* Pb3SnTe4 (C2/m): DFT (PBEsol) formation energy -0.35 eV/atom
* YCoFeSiGe (Pmn21), superlattice with 2/2 periodicity: r2SCAN-L (remark: doubtful: it includes the strain energy of another functional's geometry) formation energy -0.59 eV/atom
* NiAl2 (Fm-3m): SCAN (remark: doubtful: it includes the strain energy of another functional's geometry) formation energy -0.52 eV/atom
* LaGdTa2O8 (P-1), superlattice with 2/2 periodicity: r2SCAN meta-GGA (remark: doubtful: it includes the strain energy of another functional's geometry) formation energy -3.55 eV/atom
* lithium borocarbide (LiBC) (P63/mmc): SevenNet-l3i5 (machine-learned potential) formation energy -0.43 eV/atom
* IrRuO4 (P21), superlattice with 2/2 periodicity: optB88-vdW (remark: doubtful: it includes the strain energy of another functional's geometry) formation energy -1.21 eV/atom
* Bi4TeSeS (R3m), superlattice with 1/1 periodicity: HSE06+D3(BJ) formation energy -0.28 eV/atom
* Bi2TaVO8 (I-4m2), superlattice with 1/1 periodicity: HSE06 hybrid DFT formation energy -2.07 eV/atom
* Co2Ag (I4/mmm): OFR2 (remark: doubtful: it includes the strain energy of another functional's geometry) formation energy 0.28 eV/atom
* RhSnPb (Pba2), superlattice with 2/2 periodicity: optPBE-vdW (remark: doubtful: it includes the strain energy of another functional's geometry) formation energy -0.18 eV/atom
* 3R-moly disulfide: r2SCAN+rVV10 formation energy -1.07 eV/atom; vs experimental value: MoS2 (molybdenite, P63/mmc): formation enthalpy = -271.8 kJ/mol (298.15 K)
* TiCrAu10 (Pmmm), superlattice with 1/1 periodicity: BLYP (remark: doubtful: it includes the strain energy of another functional's geometry) formation energy -0.03 eV/atom
* Ti2Si (I4/mcm): DFT (PBEsol) formation energy -0.73 eV/atom
* Cu4SnGeS2Te4 (Pmm2), superlattice with 1/1 periodicity: r2SCAN meta-GGA formation energy -0.21 eV/atom
* LaIr2AsSi (I4mm): optB88-vdW (remark: doubtful: it includes the strain energy of another functional's geometry) formation energy -0.75 eV/atom
* Eu2Ir3Pt (R-3m): SOGGA formation energy -0.64 eV/atom
* Ta2WTi (P4/mmm): r2SCAN meta-GGA formation energy 0.01 eV/atom
* silver(I) dicyanamide (AgC2N3) (Cmcm): DFT-LDA (remark: doubtful: it includes the strain energy of another functional's geometry) formation energy 0.35 eV/atom
* ZrTa2MoS8 (Cm): r2SCAN+D3(BJ) formation energy -1.25 eV/atom
* WN2 (P-6m2): RPA@r2SCAN formation energy -0.21 eV/atom
* Hf2HgN (P63/mmc): LDA+SOC (remark: doubtful: it includes the strain energy of another functional's geometry) formation energy -1.29 eV/atom
* Mg2Cd2SSe3 (Cm): r2SCAN meta-GGA formation energy -1.14 eV/atom
* LaYTa2O8 (P2/c), superlattice with 2/2 periodicity: r2SCAN meta-GGA formation energy -3.57 eV/atom
* In2Te (C2/m): r2SCAN meta-GGA (remark: doubtful) formation energy -0.26 eV/atom; vs experimental value: In2Te (phase not stated): formation enthalpy = -19 kcal/mol (298 K)
* BaSrOTe (Pma2), superlattice with 2/2 periodicity: r2SCAN meta-GGA formation energy -2.50 eV/atom
* inverse Heusler Mn2CoGe: optB86b-vdW (remark: doubtful: it includes the strain energy of another functional's geometry) formation energy -0.16 eV/atom
* SrPtSnSiGe (P4mm), superlattice with 1/1 periodicity: DFT (PBEsol) formation energy -0.66 eV/atom
* Ti6ZnSn (P4/mmm), superlattice with 1/1 periodicity: TM (remark: doubtful: it includes the strain energy of another functional's geometry) formation energy -0.24 eV/atom
* Pd2AlCu (Pmma), superlattice with 4/4 periodicity: SG4 formation energy -0.55 eV/atom
* PdPtSi (P4/nmm), superlattice with 1/1 periodicity: HSE06 hybrid DFT (remark: doubtful: it includes the strain energy of another functional's geometry) formation energy -0.82 eV/atom
* CsKNbVN4 (Pmm2), superlattice with 2/2 periodicity: HSE06 hybrid DFT formation energy -0.84 eV/atom
* HfNbSi2C4 (Pm), superlattice with 2/2 periodicity: r2SCAN meta-GGA formation energy -0.15 eV/atom